Simulation summary

* CsRbGeBr4 (I4mm), +1% biaxial strain in the (110) plane: DFT-r2SCAN (remark: without LO-TO splitting) top optical phonon 130 cm-1
* ScTiRu intermetallic (P-62m): DFT-PBEsol energy of formation -0.37 eV/atom
* AgPdSn2 (P4/mmm): DFT-HSE06 (remark: without LO-TO splitting) top optical phonon 118 cm-1
* Au3AgZn4 (R-3m), at 5 GPa: AM05 density of states within about 0.2 eV of the Fermi level 0.230 states/eV per atom
* W2IrPt intermetallic (Pmmm): DFT-PBEsol density of states within about 0.2 eV of the Fermi level 0.564 states/eV per atom, mean Fermi velocity 4.796 10⁵ m/s, shear modulus (Hill average) 192.4 GPa, Young's modulus (Hill average) 486.1 GPa, Drude plasma energy (mean over directions) 5.826 eV, resistivity times mean free path, ρλ (mean over directions) 9.539 10⁻¹⁶ Ω m²
* ScPbO2F (P21/m): DFT-HSE06 computed band gap 3.83 eV
* ZnBaAsH (P3m1): DFT-PBEsol (remark: doubtful) mean electronic relative permittivity 11.54, long-wavelength refractive index (mean over directions) 3.396
* barium beryllium nitride Ba2BeN2 (I4/mmm), -0.75% uniaxial strain along [100]: DFT-HSE06 computed band gap 1.59 eV
* AgCu2Al intermetallic (P-6m2): EAM (force field) bulk modulus 105 GPa
* tin zirconium chloride SnZrCl6 (R-3): GLLB-SC mean electron mass 0.74 m_e
* SnGeO4 (Cmmm), +3% biaxial strain in the (001) plane: DFT-r2SCAN computed smallest direct gap 1.465 eV
* Zn4CaSe4Te (Imm2), +4.5% shear strain between [100] and [010]: PET-OMat-S (machine-learned potential) energy relative to the unstrained cell 1.935 meV/atom, shear stress 0.496 GPa